Computed values

Sr12Au6N [R-3] by DFT (r2SCAN) → density of states at the Fermi level with spin-orbit coupling 0.51 per eV per atom